HSE06 gives missing O atom with F added, near the boundary of amorphous HfO2 on amorphous In2O3 (z = 0.6 Å into amorphous In2O3, with z = 0 at interface 1) (remark: one site in one model; a lower state of another sort isn't counted; a lower structure may be missing; not checked against measurements) a fluorine binding energy with respect to interstitial F 5.8 Å into amorphous In2O3 (positive = bound), Fermi level at the valence-band maximum of amorphous In2O3 of 1.36 eV and a F binding energy relative to interstitial F 5.8 Å into a-In2O3, positive if bound, E_F at midgap of a-In2O3 of 1.36 eV.